formula  space group  method  Re ε_r at 633 nm wavelength  imaginary part of the dielectric constant at a wavelength of 633 nm
HfNiAl3  Pnma, No. 62  DFT (r2SCAN)  3.1  22